Calculated properties

CoNi$_{4}$Si$_{10}$ (#139), biaxially strained by -1% in the (001) plane | DFT (PBE) | out-of-plane strain normal to (001): 1.570 %
litharge (PbO), biaxially strained by -1% in the (001) plane | rev-vdW-DF2 | out-of-plane strain normal to (001): 1.611 %